Relaxed structures from a DFT study of the ligand transfer F* + SiHCl(CH3)2 → Cl* + SiHF(CH3)2, which hands Cl to a top Al atom (originally bonded to 6 F) on α-AlF3(01-12) at its sixfold site

They can include metastable forms and reference structures, such as a clean host or a free molecule. Learned potentials proposed many of the starting structures, and made any amorphous part.

A slab (Al48C2ClF144H7Si), relaxed in r2SCAN+rVV10 with the first 56 atoms held:
203
Lattice="13.872 0 0 0.5614 13.8607 0 0 0 27.5" pbc="T T F"
F 6.68 0.451 6
F 13.616 0.451 6.001
F 3.353 3.916 6
F 10.285 3.914 6.001
F 6.958 7.379 6.001
F 13.898 7.383 6
F 3.633 10.847 6
F 10.57 10.849 6
F 1.965 0.369 7.363
F 8.901 0.369 7.363
F 3.991 1.794 7.396
F 10.927 1.794 7.397
F 5.574 3.834 7.363
F 12.509 3.834 7.362
F 0.663 5.26 7.395
F 7.6 5.259 7.396
F 2.246 7.3 7.363
F 9.181 7.299 7.362
F 4.272 8.725 7.396
F 11.207 8.725 7.395
F 5.854 10.765 7.363
F 12.791 10.765 7.363
F 0.944 12.19 7.396
F 7.88 12.19 7.396
Al 0.153 0.141 7.579
Al 7.089 0.141 7.579
Al 3.762 3.606 7.579
Al 10.697 3.606 7.58
Al 0.434 7.072 7.579
Al 7.37 7.071 7.579
Al 4.042 10.536 7.579
Al 10.978 10.537 7.579
Al 3.605 0.18 7.966
Al 10.541 0.18 7.967
Al 0.277 3.646 7.966
Al 7.214 3.645 7.967
Al 3.886 7.111 7.966
Al 10.822 7.111 7.965
Al 0.559 10.576 7.966
Al 7.494 10.576 7.966
F 6.93 1.913 8.076
F 13.866 1.913 8.076
F 2.002 3.298 8.083
F 8.938 3.297 8.086
F 3.603 5.378 8.076
F 10.539 5.378 8.075
F 5.611 6.763 8.085
F 12.546 6.763 8.082
F 7.211 8.843 8.075
F 14.147 8.843 8.077
F 2.283 10.227 8.084
F 9.219 10.228 8.083
F 3.883 12.308 8.076
F 10.819 12.308 8.077
F 5.891 13.693 8.084
F 12.827 13.693 8.084
F 4.139 3.34 9.424
F 11.076 3.335 9.42
F 0.815 6.799 9.42
F 7.747 6.804 9.422
F 4.424 10.269 9.42
F 1.096 13.734 9.422
F 8.027 13.737 9.423
F 11.34 10.285 9.454
F 3.29 0.606 9.614
F 10.227 0.593 9.617
F 6.899 4.07 9.616
F 13.837 4.068 9.615
F 3.573 7.535 9.615
F 10.507 7.531 9.613
F 7.198 11.001 9.618
F 14.124 11.002 9.614
F 5.454 0.602 10.874
F 12.394 0.595 10.867
F 0.667 2.015 10.883
F 7.6 2.018 10.883
F 2.129 4.062 10.88
F 9.063 4.063 10.879
F 4.276 5.482 10.882
F 11.211 5.474 10.866
F 5.738 7.528 10.878
F 12.677 7.519 10.872
F 0.962 8.941 10.873
F 7.886 8.947 10.883
F 2.417 10.996 10.868
F 9.353 10.995 10.938
F 4.558 12.415 10.88
F 11.493 12.405 10.926
Al 0.271 0.273 11.137
Al 7.207 0.278 11.14
Al 3.881 3.743 11.14
Al 10.816 3.739 11.135
Al 0.556 7.206 11.135
Al 7.491 7.208 11.138
Al 4.164 10.673 11.135
Al 11.107 10.664 11.209
Al 3.743 0.282 11.349
Al 10.679 0.277 11.35
Al 4.025 7.212 11.35
Al 10.962 7.201 11.344
Al 0.705 10.671 11.347
Al 0.415 3.743 11.35
Al 7.35 3.747 11.351
Al 7.635 10.678 11.357
F 3.493 2.045 11.616
F 10.428 2.044 11.604
F 5.596 3.423 11.613
F 12.534 3.42 11.611
F 7.099 5.51 11.614
F 14.041 5.506 11.615
F 2.272 6.883 11.612
F 9.205 6.877 11.608
F 3.775 8.974 11.614
F 10.713 8.951 11.623
F 12.838 10.329 11.61
F 5.878 10.352 11.603
F 7.375 12.443 11.615
F 14.326 12.435 11.616
F 2.551 13.819 11.612
F 9.483 13.823 11.614
F 6.886 0.746 12.875
F 13.834 0.741 12.875
F 3.574 4.208 12.879
F 10.512 4.205 12.873
F 7.182 7.674 12.875
F 14.12 7.672 12.871
F 3.865 11.141 12.874
F 10.851 11.076 12.957
F 4.131 0.013 13.069
F 11.09 0.042 13.059
F 0.806 3.469 13.072
F 7.734 3.473 13.072
F 4.412 6.935 13.07
F 11.352 6.884 13.055
F 1.135 10.399 13.058
F 7.979 10.405 13.079
F 11.5 9.017 14.336
F 12.995 11.049 14.347
F 2.116 0.649 14.416
F 9.051 0.665 14.359
F 4.263 2.147 14.419
F 11.204 2.146 14.403
F 5.724 4.099 14.432
F 12.664 4.099 14.419
F 0.946 5.605 14.406
F 7.868 5.608 14.409
F 2.4 7.563 14.425
F 9.335 7.553 14.421
F 4.545 9.073 14.399
F 1.233 12.549 14.431
F 8.151 12.551 14.434
Al 0.373 0.421 14.522
Al 7.31 0.424 14.521
Al 3.981 3.884 14.527
Al 10.92 3.885 14.522
Al 0.657 7.343 14.517
Al 7.591 7.346 14.52
Al 4.262 10.811 14.524
F 6.003 11.03 14.465
Al 11.26 10.763 14.685
Al 3.879 0.4 14.909
Al 10.804 0.402 14.885
Al 0.555 3.864 14.911
Al 7.491 3.865 14.914
Al 4.166 7.331 14.909
Al 11.112 7.325 14.877
Al 0.836 10.792 14.888
Al 7.78 10.791 14.916
F 5.679 0.102 15.096
F 12.613 0.1 15.1
F 0.245 2.064 15.135
F 7.186 2.065 15.139
F 2.355 3.558 15.102
F 9.29 3.565 15.085
F 3.854 5.53 15.135
F 10.797 5.526 15.135
F 5.963 7.017 15.092
F 12.91 7.003 15.096
F 0.525 8.989 15.122
F 7.458 8.982 15.146
F 2.639 10.484 15.1
F 9.543 10.463 15.054
F 4.126 12.462 15.121
F 11.047 12.503 15.057
F 3.591 0.802 16.497
F 0.264 4.282 16.494
F 7.213 4.288 16.498
F 10.831 7.737 16.474
F 3.89 7.762 16.492
F 11.671 10.471 16.451
F 0.564 11.186 16.489
F 7.512 11.205 16.512
Cl 10.391 0.94 16.935
Si 11.663 10.215 18.145
H 9.584 8.919 18.156
H 9.248 10.66 18.192
H 12.577 9.067 18.278
H 13.337 11.968 18.467
C 9.908 9.874 18.566
H 11.694 12.625 18.605
C 12.334 11.774 18.844
H 9.798 9.838 19.653
H 12.384 11.688 19.933

A slab (Al48C2ClF144H7Si), relaxed in r2SCAN+rVV10 with the first 56 atoms held:
203
Lattice="13.872 0 0 0.5614 13.8607 0 0 0 27.5" pbc="T T F"
F 6.68 0.451 6
F 13.616 0.451 6.001
F 3.353 3.916 6
F 10.285 3.914 6.001
F 6.958 7.379 6.001
F 13.898 7.383 6
F 3.633 10.847 6
F 10.57 10.849 6
F 1.965 0.369 7.363
F 8.901 0.369 7.363
F 3.991 1.794 7.396
F 10.927 1.794 7.397
F 5.574 3.834 7.363
F 12.509 3.834 7.362
F 0.663 5.26 7.395
F 7.6 5.259 7.396
F 2.246 7.3 7.363
F 9.181 7.299 7.362
F 4.272 8.725 7.396
F 11.207 8.725 7.395
F 5.854 10.765 7.363
F 12.791 10.765 7.363
F 0.944 12.19 7.396
F 7.88 12.19 7.396
Al 0.153 0.141 7.579
Al 7.089 0.141 7.579
Al 3.762 3.606 7.579
Al 10.697 3.606 7.58
Al 0.434 7.072 7.579
Al 7.37 7.071 7.579
Al 4.042 10.536 7.579
Al 10.978 10.537 7.579
Al 3.605 0.18 7.966
Al 10.541 0.18 7.967
Al 0.277 3.646 7.966
Al 7.214 3.645 7.967
Al 3.886 7.111 7.966
Al 10.822 7.111 7.965
Al 0.559 10.576 7.966
Al 7.494 10.576 7.966
F 6.93 1.913 8.076
F 13.866 1.913 8.076
F 2.002 3.298 8.083
F 8.938 3.297 8.086
F 3.603 5.378 8.076
F 10.539 5.378 8.075
F 5.611 6.763 8.085
F 12.546 6.763 8.082
F 7.211 8.843 8.075
F 14.147 8.843 8.077
F 2.283 10.227 8.084
F 9.219 10.228 8.083
F 3.883 12.308 8.076
F 10.819 12.308 8.077
F 5.891 13.693 8.084
F 12.827 13.693 8.084
F 4.139 3.34 9.424
F 11.076 3.335 9.42
F 0.816 6.799 9.42
F 7.747 6.805 9.422
F 4.425 10.27 9.42
F 1.097 13.734 9.422
F 8.027 13.737 9.424
F 11.341 10.285 9.454
F 3.291 0.606 9.615
F 10.227 0.593 9.617
F 6.898 4.069 9.616
F 13.837 4.069 9.615
F 3.572 7.535 9.615
F 10.505 7.532 9.612
F 7.199 11 9.619
F 14.124 11.003 9.614
F 5.455 0.602 10.876
F 12.394 0.595 10.868
F 0.667 2.016 10.881
F 7.6 2.018 10.885
F 2.129 4.063 10.879
F 9.063 4.062 10.879
F 4.275 5.483 10.883
F 11.21 5.473 10.863
F 5.737 7.529 10.878
F 12.676 7.519 10.869
F 0.962 8.942 10.871
F 7.886 8.946 10.886
F 2.418 10.997 10.868
F 9.354 10.994 10.939
F 4.558 12.415 10.881
F 11.494 12.405 10.925
Al 0.271 0.274 11.136
Al 7.207 0.277 11.141
Al 3.88 3.743 11.139
Al 10.816 3.739 11.135
Al 0.555 7.207 11.133
Al 7.491 7.208 11.139
Al 4.165 10.674 11.136
Al 11.107 10.664 11.21
Al 3.743 0.283 11.349
Al 0.415 3.745 11.35
Al 4.024 7.213 11.35
Al 10.961 7.2 11.341
Al 0.706 10.672 11.345
Al 10.68 0.276 11.351
Al 7.35 3.746 11.352
Al 7.636 10.677 11.359
F 3.492 2.046 11.615
F 10.429 2.043 11.604
F 5.595 3.423 11.614
F 12.534 3.421 11.611
F 7.099 5.509 11.614
F 14.041 5.508 11.615
F 2.271 6.885 11.613
F 9.205 6.877 11.608
F 3.774 8.976 11.614
F 10.714 8.951 11.623
F 12.84 10.329 11.61
F 5.878 10.352 11.603
F 7.376 12.442 11.615
F 14.327 12.436 11.617
F 2.551 13.82 11.612
F 9.484 13.822 11.614
F 6.889 0.743 12.877
F 13.834 0.746 12.873
F 3.573 4.21 12.878
F 10.512 4.207 12.872
F 7.178 7.67 12.876
F 14.115 7.677 12.869
F 3.866 11.14 12.876
F 10.854 11.079 12.957
F 4.132 0.014 13.07
F 11.089 0.036 13.061
F 0.804 3.472 13.071
F 7.733 3.475 13.073
F 4.411 6.939 13.07
F 11.355 6.88 13.052
F 1.138 10.398 13.056
F 7.982 10.404 13.08
F 11.501 9.015 14.324
F 12.998 11.05 14.342
F 2.118 0.653 14.412
F 9.053 0.657 14.37
F 4.263 2.149 14.417
F 11.203 2.144 14.392
F 5.723 4.1 14.432
F 12.663 4.098 14.421
F 0.942 5.61 14.401
F 7.864 5.608 14.417
F 2.397 7.567 14.418
F 9.332 7.551 14.406
F 4.543 9.075 14.41
F 8.151 12.548 14.435
F 1.237 12.554 14.423
Al 0.375 0.426 14.519
Al 7.31 0.42 14.524
Al 3.981 3.885 14.526
Al 10.918 3.883 14.521
Al 0.655 7.348 14.513
Al 7.588 7.346 14.523
Al 4.265 10.815 14.526
F 6.005 11.03 14.464
Al 11.263 10.76 14.685
Al 3.88 0.403 14.909
Al 10.807 0.4 14.888
Al 0.555 3.869 14.909
Al 7.49 3.862 14.916
Al 4.162 7.332 14.91
Al 11.104 7.325 14.868
Al 0.839 10.8 14.88
Al 7.785 10.788 14.921
F 5.678 0.102 15.1
F 12.618 0.101 15.098
F 0.246 2.068 15.135
F 7.186 2.063 15.137
F 2.354 3.561 15.1
F 9.29 3.564 15.085
F 3.852 5.531 15.132
F 10.797 5.526 15.132
F 5.957 7.02 15.097
F 12.909 7.01 15.101
F 0.527 8.995 15.124
F 7.459 8.98 15.143
F 2.639 10.49 15.102
F 9.549 10.461 15.054
F 4.127 12.465 15.123
F 11.058 12.499 15.071
F 11.694 10.436 16.444
F 3.581 0.814 16.494
F 0.268 4.299 16.491
F 7.209 4.279 16.501
F 10.818 7.739 16.465
F 3.866 7.752 16.493
F 0.564 11.2 16.483
F 7.517 11.195 16.514
Cl 10.415 0.962 16.933
H 12.836 7.931 17.831
H 14.059 9.229 18.002
Si 11.794 10.135 18.127
C 13.094 8.855 18.347
H 10.425 9.683 18.432
H 13.164 12.124 18.49
H 11.44 12.527 18.586
C 12.191 11.779 18.842
H 13.185 8.626 19.413
H 12.228 11.701 19.932
